LDA run on As₂Sc₇Te₂ [Imm2], neutral scandium vacancy (V_Sc) (5-fold site), 33-atom supercell (remark: doubtful: the average over energy may be far from the value at the Fermi level itself, and can even change the other way) finished: DOS near EF (about ±0.4 eV) = 1.050 states/eV per atom
r2SCAN run on SeZn [R3m], (11-20) face, 8.0 Å thick film finished: average nearest-neighbor distance ⟨dNN⟩ = 2.394 Å, slab thickness between the outermost nuclei = 6.406 Å, smallest interatomic separation = 2.371 Å